ordered Hf0.25Zr0.75N (space group P-6m2, no. 187) was studied in r2SCAN, where its enthalpy of formation equals -1.95 eV atom⁻¹.
Cd2PCl (space group R3m, no. 160) was studied in PBE+D3(BJ), where its elastic stiffness constant C44 equals 4.89 GPa, its polycrystalline Poisson's ratio ν (Hill average) equals 0.391, its polycrystalline longitudinal sound velocity equals 3.166 km s⁻¹, its polycrystalline shear wave velocity equals 1.341 km s⁻¹ and its θ_D from elastic constants equals 149.4 K.
Within PET-OMat-S (machine-learned potential), SrHfSb2Se2 (space group P4mm) (on the lattice of SrHfSb2Te2) (remark: without LO-TO splitting) is found to have a highest phonon wavenumber at q = 0 (without LO–TO splitting) of 159 cm⁻¹.
Zr5NbN6 (space group P-3m1) was studied in TPSS, where its calculated band gap equals 0.00 eV.
Within PBEsol, CoPt2Ni (space group Cmmm, no. 65) (-0.75% (100) biaxial strain) (remark: not the ground state) is found to have a magnetic moment per atom of 0.00 Bohr magnetons per atom.
Ta3Mn3Sb2 (space group Pmm2) (+2.4% biaxial strain in the (010) plane) was studied in vdW-DF-cx, where its magnetic moment per atom equals 0.73 Bohr magnetons per atom.
Within LDA (VWN), RhNiAl2 (space group P4/mmm) is found to have a density of electronic states g(E) within roughly 0.2 eV on either side of the Fermi level of 0.437 states/eV per atom and an average v_F of 4.541 10⁵ m/s.
wurtzite Si0.5Ge0.5 (space group P63mc, no. 186) (uniaxially strained by -1.5% along [1-100]) was studied in Tersoff (force field), where its energy relative to the unstrained structure equals 2.198 meV/atom and its uniaxial tensile stress (negative in compression) equals -2.200 GPa.